Simulation summary

DFT-r2SCAN run on Sb on Si's site with added H near the interface of nitrided SiO2 on the polar faces of 4H-SiC, 3.1 Å into the 4H-SiC from interface 1 (4H-SiC Si face (0001), SiO₂ nitrided) (remark: one site in one model; a metastable level in HSE06; its depth differs with its charge; the same calculation in HSE06 missed its lab check) finished: +2/+1 trap level above the valence band edge of 4H-SiC = 0.64 eV, +1/0 trap level above the valence band edge of 4H-SiC = 0.65 eV